formula	system	method	remark	quadrupole coupling C_Q of ¹⁷O [MHz]	field-gradient asymmetry η
amorphous InGaZnO4 quenched at 3 K/ps	O atom (bonded to 1 In and 2 Ga; to 2 In and 2 Ga without the defect; 3.25 Å from the defect) at an O vacancy (charge +2; the missing O was bonded to 1 In, 1 Ga and 2 Zn; nearest metals Zn at 1.8 Å, Zn at 1.8 Å, Ga at 2.7 Å, In at 3.0 Å and Zn at 3.0 Å)	r²SCAN	such values missed their lab check; a learned potential made the glass; includes a lasting rearrangement of the glass	-4.58	0.84